Simulation summary

At the r2SCAN on r2SCAN+rVV10 geometries level, an unsupported 6-cation-layer ZrO2 (-111) slab cleaved from the monoclinic P21/c phase (bare, doped with 1 N for O and 1 F for O per 44 Å² cell, dopants in the second cation layer) (remark: the same calculation in r2SCAN+rVV10 missed its lab check) shows a dopant segregation energy ΔE_seg from the middle of the film (negative when favoured) of -0.100 eV per N.
According to LDA on r2SCAN+rVV10 geometries, an unsupported 6-cation-layer Hf0.5Zr0.5O2 (111) slab cleaved from the monoclinic P21/c phase (Hf and Zr in alternate planes, bare, doped with 2 N for O and 1 O vacancy per 49 Å² cell, dopants in the second cation layer) (remark: the same calculation in r2SCAN+rVV10 missed its lab check; includes a lasting rearrangement of the host) has a dopant segregation energy ΔE_seg from the middle of the film (negative when favoured) of -0.360 eV per N.